Simulation summary

HSE06 on r²SCAN geometries run on amorphous In-Ga-Zn oxide (In:Ga:Zn = 1:2:1), Ga atom (bonded to 4 O at 1.84 to 1.90 Å), defect-free, quenched sample 3 (remark: such values missed their lab check; a learned potential made the glass) finished: C_Q(⁷¹Ga) = 19.1 MHz
r²SCAN+rVV10 run on pristine TiN(100), bis(ethylcyclopentadienyl)ruthenium adsorbed on a full inhibitor layer of hexanethiol (bound by HexSH → C6H13S* + ½ H2; 5.6 per nm²), lateral cell area: 1.78 nm² (remark: not checked against measurements; its electronic state is in doubt) finished: adsorption energy for molecular (undissociated) adsorption, negative if favourable = -0.47 eV
r²SCAN+rVV10//rev-vdW-DF2 run on the reaction Ru(C2H5)Cp(CO)2* → RuCp(CO)2* + C2H5* on Ru(10-11) (remark: this method puts whole depositions too far uphill) finished: reaction energy relative to isolated adsorbed species, without coadsorbate interactions = -1.65 eV
RPBE on rescaled r²SCAN geometries run on Rh [Fm-3m, #225], interstitial I atom (I_i), another low site, I takes a site of Rh and pushes that atom out, I next to 9 Rh, host Rh displaced off the lattice sites, 0.56 Å from the nearest ideal Rh site (remark: not checked against measurements; the small cell strains the interstitial, raising its energy) finished: relative energy E_rel with respect to the site most favoured by r2SCAN (I with 6 neighbouring Rh, no zero-point correction) = 0.05 eV
r²SCAN run on Ga-Zn-O in the amorphous phase (Ga:Zn at. ratio 1:5), O atom (bonded to 1 Ga and 3 Zn; 3.37 Å from the defect) at interstitial H (charge -1; as H on metal; nearest metals Zn at 1.6 Å, Zn at 2.7 Å, Zn at 2.8 Å, Zn at 3.0 Å and Zn at 3.2 Å) (remark: not checked against measurements; a learned potential made the glass; usually not the lowest form at this charge; includes a lasting rearrangement of the glass; without the cell's charged background, about 0.2 eV higher per unit of positive charge; with the core hole its sign may differ) finished: O 1s binding energy shift in the initial-state approximation, relative to the O mean in the pristine film = 0.03 eV, O 1s binding energy shift without final-state effects, relative to the same atom in the absence of the defect = 0.12 eV
rev-vdW-DF2//r²SCAN+rVV10 run on SiO2(101) surface (α-cristobalite) bearing 4.9 OH/nm² as single silanols, reaction O-H* + Ni(acac)2 → O-Ni(acac)* + Hacac (first ligand exchange), 1.63 nm² slab cell (remark: not checked against measurements) finished: adsorption energy of the reactant before it reacts (negative values mean binding) = -1.24 eV, reaction energy after desorption of the gaseous product, relative to the separated reactants = 0.80 eV, energy of the adsorbed products relative to the separated reactants, before desorption = -0.47 eV, product desorption energy = 1.27 eV
transition-state theory on rev-vdW-DF2//r²SCAN+rVV10 run on NH2/NH-terminated amorphous Si3N4 (4.3 NH2/nm², 4.3 NH/nm²), reaction [C5H7O2]* + MoCl5 → Cl* + [C5H7O2]MoCl4 at a full inhibitor layer of acetylacetone (enol) (bound by Hacac + NH2* → C5H7O2* + NH3; 3.4 per nm²), less one molecule per cell,, supercell area 1.16 nm², p_gas = 10 Pa (remark: not checked against measurements; its edge-sharing tetrahedra may be unusually reactive; one patch of a glass that a learned potential made; the slab has a lower form; with estimated vibrations) finished: common logarithm of the forward reaction rate coefficient (per second, from the adsorbed state) at 400 °C = -10.9
ωB97M-V/SMD//B3LYP-D4 run on aqueous cleavage of the Si-H bond of Si-H on the dimer of a nine-atom cage cut from Si(100) and capped with H (a cluster model of silicon) by HF, 3 extra explicit H2O, [etchant] = 1 M, direct route, no adduct (remark: this method missed its lab check) finished: Gibbs free energy barrier at 25 °C (largest rise from the reactants or any preceding minimum) = 122.2 kJ mol⁻¹, log10 k (Eyring, per bond, k in s⁻¹, 25 °C, 1 M etchant) = -8.6, log10 of the bimolecular Eyring rate constant per bond (L mol⁻¹ s⁻¹, 25 °C, dilute limit) = -8.6
PBEsol on rescaled r²SCAN geometries (VASP) run on GaAs [F-43m, #216], N substituting for As at the (110) antiphase boundary, after in-plane rigid-body translation from the ideal structure, charge state 0, relative to the same site in the bulk (remark: not checked against measurements; the reference site may not be converged) finished: site energy at 1.1 Å from the fault center with 1 As and 3 Ga neighbors = 0.330 eV, site energy at 3.0 Å from the fault center with 4 Ga neighbors = -0.182 eV
transition-state theory on rev-vdW-DF2//r²SCAN+rVV10 run on bare Mo(110), reaction MoCl5 → MoCl4* + Cl* at a full inhibitor layer of ethanol (bound by EtOH → C2H5O* + ½ H2; 5.9 per nm²), 1.54 nm² cell, gas at 10 Pa (remark: not checked against measurements; an upper limit; its electronic state is in doubt; other bonds change too; the adsorbed precursor is ionized, so this holds only at about one per cell; the inhibitors move aside, over an unknown barrier; with estimated vibrations) finished: log10(r_net / s⁻¹) per site at 250 °C, competing reactions neglected = 4.1, log10(r_net / s⁻¹) per site at 400 °C, competing reactions neglected = 4.1, log10(r_net / s⁻¹) per site at 550 °C, competing reactions neglected = 4.0
ωB97M-V//ωB97X-D3(BJ) run on electron-induced dipolar dissociation of gaseous GaH3(C2H4) into H⁻ and GaH2(C2H4)⁺ (remark: not checked against measurements) finished: thermochemical threshold Eth(0 K) = 8.73 eV
harmonic transition-state theory on RPBE//rev-vdW-DF2 run on elementary step CHCHCHCCHCO* + O* → CCHCHCCHCO* + OH* on Ir(111) finished: log10 of the forward rate constant in site⁻¹ s⁻¹ at 200 °C and unit coverages = -1.1, log10 of the forward rate constant in site⁻¹ s⁻¹ at 300 °C and unit coverages = 1.5, log10 of the forward rate constant in site⁻¹ s⁻¹ at 400 °C and unit coverages = 3.4, log10 kb (s⁻¹ per site, unit coverages) at 300 °C = 1.1
r²SCAN-D4//ωB97X-D3(BJ) run on gaseous Si(OMe), name: methoxosilicon (remark: not checked against measurements) finished: ionization energy without geometry relaxation = 6.90 eV, IP_ad = 6.37 eV, vertical first electron affinity = 0.49 eV, adiabatic EA = 0.64 eV, first VDE of the corresponding monoanion = 0.79 eV
ωB97X-D3(BJ) run on first-order saddle point along the gas-phase silylation pathway from PtCl2(CO)2 + SiH4 to Pt(SiH3)Cl(CO)2 + HCl, step 2 of 2 along the singlet reaction coordinate finished: absolute value of the imaginary frequency = 857 cm⁻¹, d(Pt–H) of the additional bond between the reactants = 1.62 Å, bond order (Mayer) of the additional Pt···H bonding interaction between the reactants = 0.55, d(Cl–Si) of the additional bond between the reactants = 2.96 Å, bond order (Mayer) of the additional Cl···Si bonding interaction between the reactants = 0.18, net Hirshfeld charge on the first reactant moiety = 0.00 e
r²SCAN run on amorphous InGaZnO4 (cooled at 270 K/ps), O atom (bonded to 2 In, 1 Ga and 1 Zn; 3.01 Å from the defect) at an O vacancy (charge 0; the missing O was bonded to 2 In and 1 Ga; nearest metals In at 1.7 Å, In at 2.1 Å, Ga at 2.4 Å, Ga at 3.1 Å and Ga at 3.4 Å) (remark: such values missed their lab check; a learned potential made the glass; the structure isn't a minimum in HSE06) finished: ¹⁷O quadrupolar coupling constant C_Q = -1.44 MHz, asymmetry parameter of the nuclear quadrupole interaction = 0.81
rev-vdW-DF2 run on W(110) (clean surface), ordered monolayer of the amine C6H7N (R-NH2 → RNH2*, R = phenyl), grafting density 3.54 molecules/nm², 1 per simulation cell (remark: this kind of calculation missed its lab check; such changes were mostly too negative) finished: work-function modification Δϕ due to the coating = -2.09 eV
GGA-PBEsol run on polar orthorhombic Hf0.5Zr0.5O2 (space group Pca2₁), (111) film, equibiaxial strain -1%, one SQS realization, cell contents Hf16Zr16O64 (remark: not checked against measurements) finished: tr(ε^S)/3 (static, relative) = 23.5, film k value (static, out-of-plane, fixed strain) = 24.3, mean high-frequency relative permittivity = 5.34, ε11^S (static, a = long axis) = 20.6, static dielectric constant along b at fixed strain = 25.8, ε33^S (static, polar axis c) = 23.9
r²SCAN run on one hydrogen atom introduced into the amorphous Ti60Ni40 structure, strongest binding site in one cell, Ti neighbor distances 1.88/1.90/1.92/1.93 Å (remark: a learned potential made the glass) finished: H vibrational frequency (frozen host, lowest of three modes) = 1094 cm⁻¹, rigid-host ν_vib(H) for the middle of the three modes = 1213 cm⁻¹, highest of the three H vibrational frequencies with host atoms fixed = 1294 cm⁻¹
r²SCAN+rVV10 run on MFM capacitor at V = 0 (film: Pca21 Hf0.5Zr0.5O2 (001), both electrodes: Mo (110)), 8 cation planes thick, ordered alloy, bcc Mo strained to fit the film, abrupt single-domain model, polarization counted from cubic fluorite, polarized from bottom to top, with one O vacancy between cation planes 4 and 5 from the bottom, on a site that is threefold in the bulk, one per 79 Å², neutral cell (remark: not checked against measurements) finished: vacancy formation energy E_f (O2 reference at 0 K, no correction) = 6.80 eV, net electrons gained by the bottom electrode's host atoms from the defect (QTAIM) = 0.02, number of electrons donated by the defect to the top electrode's own atoms (Bader analysis) = 0.03
ωB97M-V//ωB97X-D3(BJ) run on gaseous Ga(NMe2)3, name: tris(dimethylamido)gallium finished: Ga 4p weight in the excess-electron MO of the relaxed anion = 38 %, N 2p weight in the excess-electron MO of the relaxed anion = 23 %, Ga 4s weight in the excess-electron MO of the relaxed anion = 21 %, H 1s weight in the excess-electron MO of the relaxed anion = 5 %, weight of the relaxed anion's excess-electron orbital outside the span of the occupied free-atom shells = 7 %, r_rms (added-electron orbital, anion at its optimized geometry) = 2.3 Å
transition-state theory on optB88-vdW//r²SCAN+rVV10 run on bare Co(0001), tricarbonyl(trimethylenemethane)ruthenium adsorbed on a full inhibitor layer of aniline (bound by aniline → C6H6N* + ½ H2; 2.0 per nm²), less one molecule per cell,, 1.47 nm² cell (remark: not checked against measurements; with estimated vibrations) finished: Arrhenius activation energy of molecular desorption at 250 °C = 0.66 eV, lg(k_des/s⁻¹), molecular desorption, T = 150 °C = 10.3, lg(k_des/s⁻¹), molecular desorption, T = 250 °C = 11.9, lg(k_des/s⁻¹), molecular desorption, T = 350 °C = 12.9
r²SCAN+rVV10 run on Pca2_1 HfO2:(Gd,Ti) with 12.5% Gd and 6.25% Ti on the cation sublattice and 3.12% charge-compensating V_O on the O sublattice, σ = 0, single SQS configuration, Hf26Gd4Ti2O62 (remark: the polar phase is strongly distorted) finished: effective coordination of Gd atoms = 6.9, mean interatomic distance from Gd to its bonded neighbors = 2.316 Å, effective coordination of Hf atoms = 6.6, mean interatomic distance from Hf to its bonded neighbors = 2.128 Å, effective coordination of Ti atoms = 5.4, mean interatomic distance from Ti to its bonded neighbors = 1.957 Å
r²SCAN run on Ga-Zn-O in the amorphous phase (Ga:Zn at. ratio 2:1), 13 non-hydroxyl O atoms (those within 4 Å of the defect) at interstitial H (charge -1; as a hydroxyl; nearest metals Ga at 2.4 Å, Ga at 2.4 Å, Ga at 2.5 Å, Ga at 2.5 Å and Ga at 2.6 Å) (remark: not checked against measurements; a learned potential made the glass; metals trap two of the electrons, and in HSE06 such forms are almost never as stable as charge +1; without the cell's charged background, about 0.2 eV higher per unit of positive charge) finished: mean O 1s binding energy shift in the initial-state approximation, relative to the same atoms without the defect = -0.18 eV
r²SCAN run on SnO2 (P42/mnm) with Nb on 2.08% of the Sn sites (5.7×10²⁰ cm⁻³), periodic array of neutral dopants, at the undoped r2SCAN lattice, no spin-orbit coupling (remark: not checked against measurements; dopant states pin the Fermi level, so the carrier count is an estimate) finished: dopant scattering strength for electrons 1.07 eV from the band edge at scattering vector 0.57 Å⁻¹, as rms matrix element times cell volume = 51 eV Å³